Calculated properties

stannite copper cadmium germanium selenide was studied in r²SCAN+rVV10, where its total magnetic moment per atom equals 0.00 μ_B/atom.

ZrNbNi$_6$ (space group #187) was studied in DFT (PBEsol), where its total magnetic moment per atom equals 0.00 μ_B/atom.

Zr$_8$C$_7$ (space group #225) was studied in r2SCAN meta-GGA, where its total magnetic moment per atom equals 0.00 μ_B/atom.

Ti$_3$Se$_3$S (space group #8) was studied in r²SCAN+rVV10, where its total magnetic moment per atom equals 0.00 μ_B/atom.

Pb$_3$Bi$_2$Po$_2$S$_4$ (space group #166) was studied in r²SCAN+rVV10, where its total magnetic moment per atom equals 0.00 μ_B/atom.

Within r²SCAN+rVV10, Ag$_8$Cd$_4$CoSn$_3$Se$_{12}$S$_4$ (space group #8) is found to have a total magnetic moment per atom of 0.03 μ_B/atom.

Sr$_7$Pa$_4$TiF$_{44}$ (space group #1) was studied in r2SCAN meta-GGA (remark: the magnetic order is undecided), where its total magnetic moment per atom equals 0.04 μ_B/atom.

Within HSE06 hybrid DFT, pyrochlore lutetium titanate (space group #227) is found to have a total magnetic moment per atom of 0.00 μ_B/atom.

Sr$_2$Ga$_2$O$_5$ (space group #55) was studied in r²SCAN+rVV10, where its total magnetic moment per atom equals 0.00 μ_B/atom.

Within HSE06 hybrid DFT, Mg$_7$Al$_{22}$O$_{40}$ (space group #8) is found to have a total magnetic moment per atom of 0.00 μ_B/atom.

BaPd$_3$Cu$_2$ (space group #191) was studied in r2SCAN meta-GGA, where its total magnetic moment per atom equals 0.00 μ_B/atom.

trirutile lithium hexafluorotitanate was studied in HSE06 hybrid DFT, where its total magnetic moment per atom equals 0.00 μ_B/atom.